DFT results

Formula & Space group & Case & Theory & Remark & Result \\
\hline
clean NiAl(110) & - & ordered monolayer of the phosphonic acid C2H7O3P (R-PO(OH)2 → RPO3H* + ½ H2, R = ethyl), 2-molecule cell, 3.46 molecules/nm² & r2SCAN+rVV10 on rev-vdW-DF2 geometries & not checked against measurements & monolayer formation energy per molecule from the uncoated substrate and the vapor (negative values favorable) -2.45 eV; WF of the uncoated surface 4.88 eV \\
Ga3AlP4 & P-43m & Au on Ga's site, an ordered alloy, with the pure elements as reservoirs & HSE06 & not checked against measurements & defect formation enthalpy with the Fermi energy at midgap 2.38 eV; lowest-formation-energy charge state at midgap -1 e; defect formation energy ΔH_D,q (q = +1, E_F = E_V) 2.76 eV; defect formation energy ΔH_D,q (q = 0, E_F = E_V) 2.84 eV; defect formation energy ΔH_D,q (q = -1, E_F = E_V) 3.52 eV; defect formation energy ΔH_D,q (q = -2, E_F = E_V) 4.71 eV \\
clean wurtzite ZnO(10-10) slab & - & ordered monolayer of the sulfonic acid C18H38O3S (R-SO3H → RSO3* + H*, R = octadecyl, H* on a surface anion), 1-molecule cell, 2.98 molecules/nm² & BEEF-vdW on rev-vdW-DF2 geometries & this kind of calculation missed its lab check; such changes were mostly too negative & work function change upon coating (vacuum level shift, no band bending) 0.13 eV \\
bixbyite In2O3 & Ia-3 & Na on In's site, on the In site with 6 O neighbours at a mean 2.18 Å, net spin 1 μB at charge -1 and 0 μB at charge -2 & HSE06 & one charge is never the lowest (negative U) & ΔQ in the one-dimensional configuration coordinate diagram (-1/-2) 3.03 amu^½ Å; maximum ionic displacement between the -1 and -2 charge states 0.17 Å \\